Simulation summary

* the reaction C2H5* → CH3* + CH2* on Si/Ti-terminated C54-TiSi2(131) (axes a < b < c): r2SCAN+rVV10//rev-vdW-DF2 (remark: not checked against measurements) reaction energy with each species adsorbed separately -0.18 eV
* CuAl2 [I4/mcm, No. 140], unsupported (101) film with a thickness of 1.12 nm, made, 18 atomic layers, both faces Al-terminated and cut 0.34 Å above the next Cu layer, with 4.3 O atoms/nm² adsorbed in an ordered layer on the top face, 300 K, current along [010]: DFT (r2SCAN) (remark: not checked against measurements) G_ball/W (ΔEF = -0.2 eV) 6.80 G₀/nm, G_ball/W (ΔEF = -0.1 eV) 7.11 G₀/nm, G_ball/W (ΔEF = +0.1 eV) 7.19 G₀/nm, G_ball/W (ΔEF = +0.2 eV) 6.83 G₀/nm
* amorphous ternary oxide containing gallium and zinc in a mole ratio of 2 to 1, Ga atom (bonded to 5 O at 1.84 to 2.00 Å), defect-free, quenched sample 4: LAK on r2SCAN geometries (remark: such values missed their lab check; a learned potential made the glass) quadrupole interaction constant C_Q of the ⁷¹Ga nucleus 4.8 MHz
* (100)-oriented MgO with a clean surface, reaction MgCl2(NMe3)* + 2 H* (on O) → Mg vacancy holding 2 H + MgCl2(NMe3)(g) at a top Mg atom (originally bonded to 5 O), 1.41 nm² cell: rev-vdW-DF2//r2SCAN+rVV10 (remark: not checked against measurements; a state may be metastable) etch product desorption energy 2.42 eV
* cubic La2O3 [Ia-3], interstitial Ti: DD-RSH-CAM (remark: a lower state may be missing; a further charge may be stable; this method missed its lab check) most positive stable charge 4 e, lowest stable charge state q 0.00 e
* AlN, oxygen–yttrium defect pair (O_{N}–Y_{Al}), charge +1, atom: Y with 4 N at 2.14 to 2.87 Å and 1 O at 2.19 Å, part of the defect: HSE06 ΔSCF on r2SCAN geometries (remark: such values missed their lab check, which had only other elements) Y 3d core-level shift with respect to Y_Al in the 0 charge state 1.12 eV
* ScAl [Pm-3m, No. 221], free-standing wire, 0.58 nm across and running along [111],, 8 atoms per repeat, as Al4Sc4: PBEsol on rescaled r2SCAN geometries (remark: this method missed its lab check on elements' work functions; partly reconstructed from the ideal cut) workfunction ϕ 3.13 eV
* SiO2(101) surface (α-cristobalite) bearing 4.9 OH/nm² as single silanols, reaction O-SiH2I* + H2O → O-SiH2(OH)* + HI (co-reactant's ligand exchange; following O-H* + SiH2I2 → O-SiH2I* + HI; the grafted Si is bonded to one O of the surface), 1.63 nm² cell: transition-state theory on rev-vdW-DF2//r2SCAN+rVV10 (remark: r2SCAN+rVV10 missed its lab check on barriers) base-10 logarithm of the per-site rate (s⁻¹, per free site) of barrier crossing from the gas at 1 Torr and 100 °C 1.2, base-10 logarithm of the per-site rate (s⁻¹, per free site) of barrier crossing from the gas at 1 Torr and 200 °C 1.1, base-10 logarithm of the per-site rate (s⁻¹, per free site) of barrier crossing from the gas at 1 Torr and 300 °C 1.1, base-10 logarithm of the per-site rate (s⁻¹, per free site) of barrier crossing from the gas at 1 Torr and 400 °C 1.0, log10(k/s⁻¹) from the adsorbed state at 100 °C 3.9, log10(k/s⁻¹) from the adsorbed state at 200 °C 5.5
* hafnon (HfSiO4), yttrium–hydrogen defect pair (Y_{Hf}–H_{i}), charge +1, spin 1/2, about C1 symmetry, nucleus: O with 1 Si at 1.68 Å, 1 Hf at 2.18 Å and 1 Y at 2.63 Å, with the most spin: PBEsol on HSE06 geometries a_iso(¹⁷O) -23.0 MHz, electron–nuclear dipolar coupling constant T for ¹⁷O (A∥ = A_iso + 2T) -51.6 MHz, ¹⁷O NQCC -4.35 MHz, Voronoi spin population of the atom 0.339 electrons
* HNMe2 adsorbed on amorphous Si3N4 with 4.3 F and 4.3 NH per nm², coverage 0.86 per nm², intact: HSE06-D3//r2SCAN+rVV10 (remark: not checked against measurements; one small patch, and a learned potential made the glass; the surface is metastable, as it has a lower form) Ead (negative values indicate attraction to the surface) -1.08 eV
* amorphous InGaZnO_x (In/Ga/Zn molar ratio 3/1/1), O atom (bonded to 3 In and 1 Zn; 2.63 Å from the defect) at an O vacancy holding two H (charge 0; as two H on metals; the missing O was bonded to 3 In and 1 Zn; nearest metals In at 2.1 Å, In at 2.1 Å, Zn at 2.3 Å, In at 2.5 Å and Zn at 2.9 Å): DFT (r2SCAN) (remark: not checked against measurements; a learned potential made the glass; with the core hole its sign may differ) O 1s binding energy shift without final-state effects, relative to the O average in the defect-free film 0.49 eV, initial-state oxygen 1s core-electron binding energy minus that of the same atom without the defect -0.03 eV
* reaction cyclo[C(CCH2)CCHCHCH]* → cyclo[CCCHCHCH]* + CH2C* on Co/Si-terminated CoSi2(110): optB88-vdW//rev-vdW-DF2 (remark: not checked against measurements; the surface itself rearranges) reaction energy with each species adsorbed separately 0.24 eV
* amorphous In-Ga-Zn oxide (In:Ga:Zn = 2:1:3), O atom (bonded to 4 Zn; 3.07 Å from the defect) at an O vacancy holding two H (charge +2; as one H on metal and a hydroxyl; the missing O was bonded to 2 In and 2 Zn; nearest metals In at 2.1 Å, In at 2.2 Å, Zn at 2.6 Å, Zn at 3.1 Å and Zn at 3.2 Å): LAK on r2SCAN geometries (remark: such values missed their lab check; a learned potential made the glass) nuclear quadrupole coupling constant C_Q of ¹⁷O 2.19 MHz
* the reaction Ru(dmbd)(CO)3* → Ru(CH3C(CH2)C(CH2)CH2)(CO)3* + H* on Ru(10-15), dmbd: 2,3-dimethylbutadiene: harmonic transition-state theory on r2SCAN+rVV10//rev-vdW-DF2 (remark: the same calculation in rev-vdW-DF2 missed its lab check on barriers; it probably has a faster way to split) log10 of the rate constant of the forward reaction in s⁻¹ at 200 °C 9.5, log10 of the rate constant of the forward reaction in s⁻¹ at 300 °C 10.1, log10 of the rate constant of the forward reaction in s⁻¹ at 400 °C 10.4, log10 of the reverse rate constant in s⁻¹ at 300 °C, per site at unit coverages 6.5
* the reaction Ir(EtCp)(chd)* → Ir(cyclo[CH2CHCHCHCHCH])(EtCp)* + H* on Ir(111) precovered with 5.6 NH per nm², 1.61 nm² cell, chd: 1,3-cyclohexadiene: r2SCAN+rVV10//rev-vdW-DF2 (remark: the same calculation in rev-vdW-DF2 missed its lab check on clean surfaces' barriers; counts from the reactant's rearranged layer; the search may have missed a lower arrangement of the layer; it binds differently on the clean surface) transition-state energy relative to that on the clean surface, both referenced to the gas phase 1.08 eV
* antiferrodistortive SrTiO3, titanium-site molybdenum (Mo_{Ti}), net spin 1 μB at charge +1 and 2 μB at charge 0: DD-r2SCAN (remark: depends on the cell's size; may include a distortion of the host itself) (+/0) CTL above the VBM 2.91 eV, (+/0) CTL below the CBM 0.84 eV
* H interstitial in amorphous In-Si-Zn-O (In:Si:Zn = 3:1:2), 145-atom sample no. 4: r2SCAN + transition-state theory (remark: a learned potential made the glass; not checked against measurements) H/D diffusivity ratio, DH/DD, at 100 °C 1.2, H/D diffusivity ratio, DH/DD, at 200 °C 1.3, H/D diffusivity ratio, DH/DD, at 300 °C 1.3, H/D diffusivity ratio, DH/DD, at 400 °C 1.3
* anatase TiO2 (I41/amd) with Cl at 1.56% of the O positions and a dopant density of 9.1 × 10²⁰ /cm³, periodic array of neutral dopants, at the undoped r2SCAN lattice, site symmetry m, no spin-orbit coupling: LAK on r2SCAN geometries (remark: not checked against measurements; another form is close in energy, and other methods may prefer it) Fermi level relative to the conduction band minimum 0.290 eV
* bare Co(0001) surface, N atom (in C6H14N; bonded to 2 C, and to 2 Co of the surface) of the adsorbed product of the step SiH3(NiPr2) → SiH3* + NiPr2*, coverage 1.19 per nm²: RPBE ΔSCF on r2SCAN+rVV10 geometries (remark: its lab check passed, but had no case like this; the product may have lower forms) N 1s core-level binding energy relative to EF (calibrated against one experimental peak) 397.69 eV
* Rh(cod) adsorbed on Rh(100), cod: 1,5-cyclooctadiene: rev-vdW-DF2 (remark: this method missed its lab check) E_f [reference phases: Rh(s), CH4(g), H2(g)] 6.27 eV
* ZnO (space group P63mc) doped with 2.6×10²¹ cm⁻³ V (6.25% of the Zn sublattice), periodic array of neutral dopants, at the undoped r2SCAN lattice, no spin-orbit coupling: HSE06 on r2SCAN geometries (remark: not checked against measurements) mean energy of the 2nd-lowest spin-majority V d-like level in the CB above the VB edge 5.25 eV, E − EV at the bottom of the second-lowest majority-spin V d conduction-band level 5.05 eV, top of the second-lowest majority-spin V d-derived conduction-band level, measured from the valence band maximum 5.81 eV, filling fraction of the second-lowest V d level in the conduction band for the majority spin 0.0 %, V weight of the second-lowest majority-spin V d level in the CB 73 %
* the second transition state in the aqueous cleavage of the Si-Ge bond of Si(OH)F2-GeH3 (a cluster model of SiGe) by F⁻, 3 further explicit waters, etchant at 1 mol/L, associative path; at this point: Si-Ge breaks: B3LYP-D4/C-PCM Si(central)–Ge(leaving) bond length 3.349 angstrom, magnitude of the imaginary vibrational frequency 87 1/cm
* Ir-site Re in amorphous Ir45Ta55, mean over sites: DFT (r2SCAN) (remark: not checked against measurements; a learned potential made the glass; only 2 sites gave a value) site-substitution energy against elemental bulk Re and Ir 1.01 eV
* amorphous ternary oxide containing indium and zinc in a mole ratio of 1 to 2, Zn atom (bonded to 4 O; 2.89 Å from the defect) at an O vacancy (charge 0; the missing O was bonded to 2 In and 1 Zn; nearest metals In at 1.6 Å, Zn at 1.6 Å, In at 2.1 Å, Zn at 2.9 Å and Zn at 3.2 Å): DFT (r2SCAN) (remark: such values missed their lab check; a learned potential made the glass) zinc-67 quadrupolar coupling C_Q -19.6 MHz, asymmetry ηQ of the quadrupole coupling tensor 0.77
* amorphous In-Ga-Zn oxide (In:Ga:Zn = 4:2:3), O atom (bonded to 1 In, 1 Ga and 1 Zn; 2.75 Å from the defect) at an O vacancy with one H 3.5 Å away (charge -1; as H on metal; the missing O was bonded to 3 In and 1 Zn; the metals nearest to the vacant site are In at 1.9 Å, In at 2.2 Å, In at 2.2 Å, In at 2.4 Å and Zn at 2.9 Å): LAK on r2SCAN geometries (remark: such values missed their lab check; a learned potential made the glass; it may ionize in a larger cell; metals trap two of the electrons, and in HSE06 such forms are almost never as stable as charge +1) nuclear quadrupole coupling constant C_Q of ¹⁷O 4.40 MHz
* Si0.5Ge0.5(100)-(2×1), with one Cl on each dimer atom, etch step Cl2(g) → 2 Cl (together on the site's own Si), with the surface's Ge-Si (the named bond) and Si-Cl parted, and Ge-Cl formed (the first reaction of Cl2 near the Si-Ge back bond of (*Ge)(*Si)SiCl2; once the site has reacted with 1 Cl2), 1.22 nm² cell: r2SCAN+rVV10 (remark: not checked against measurements; includes the strain of a crowded layer; one random arrangement of the alloy) pre-reaction adsorption energy, negative for a bound state -0.21 eV, reaction energy from the separated reactants to the product -2.21 eV
* amorphous In-Ga-Zn oxide (In:Ga:Zn = 5:1:6), O atom (bonded to 3 In and 1 Zn; 3.27 Å from the defect) at an O vacancy with one H 2.6 Å away (charge -1; as H on metal; the missing O was bonded to 2 In and 2 Zn; the metals nearest to the vacant site are In at 1.6 Å, In at 1.9 Å, Zn at 2.6 Å, Zn at 2.7 Å and Zn at 2.9 Å): LAK on r2SCAN geometries (remark: such values missed their lab check; a learned potential made the glass; it may ionize in a larger cell; metals trap two of the electrons, and in HSE06 such forms are almost never as stable as charge +1) nuclear quadrupole coupling constant C_Q of ¹⁷O 2.76 MHz
* InP [F-43m, No. 216], ordered alloy with antimony at a site fraction x = 1/8 on the phosphorus sublattice, neutral In8P7Sb cell of symmetry F-43m, in tension along [111], other stresses relaxed: DFT (r2SCAN) lateral strain ε_lat parallel to [1-10] at 15% axial extension -2.0 %, lateral strain ε_lat parallel to [1-10] at 17.5% axial extension -1.9 %, lateral strain ε_lat parallel to [1-10] at 20% axial extension -1.5 %
* stibnite Sb2S3 [Pnma], interstitial Pd: hybrid DFT (HSE06) (remark: a lower state may be missing; a charge may not be stable; a further charge may be stable; this method missed its lab check) most positive stable charge 4 e
* 4H-SiC, sulfur–nitrogen defect pair (S_{C}–N_{i}), 4H polytype, charge +1, on the C site with 4 Si at 1.88 to 1.90 Å: DFT (r2SCAN) Si Bader charge (one atom, 3.8 Å from the defect center) 2.74 e, C Bader charge (one atom, 4.0 Å from the defect center) -2.72 e, C Bader charge (mean of 2 atoms, 4.2 Å from defect centre) -2.75 e
* dicobalt hexacarbonyl tert-butylacetylene adsorbed on bare GaN(10-10), coverage 0.55 per nm², intact: r2SCAN+rVV10 (remark: at best metastable, as a reacted form is lower in r2SCAN+rVV10) minimum Co-Ga distance between adsorbate Co and surface Ga 2.56 angstrom, minimum O-Ga distance between adsorbate O and surface Ga 2.10 angstrom, minimum C-N distance between adsorbate C and surface N 1.39 angstrom, largest Co-C bond length change upon adsorption 0.208 angstrom, largest C-O bond length change upon adsorption 0.119 angstrom, maximum adsorption-induced Co–Co bond length change 0.106 angstrom
* OH-terminated m-HfO2(-111) (terminal OH: 2.3 nm⁻², bridging OH: 2.3 nm⁻²), surface Hf atom (bonded to 6 O, and to Cl of the adsorbate; 1.8 Å below the adsorbate-free surface's top heavy atom; one of 2 alike) beside intact adsorbed InCl3, coverage 0.76 per nm²: PBEsol ΔSCF on r2SCAN+rVV10 geometries (remark: its lab check passed, but had no case like this; less sure for a transition metal in a compound) EB(Hf 4f7/2) − EB(substrate Hf 4f7/2) 0.08 eV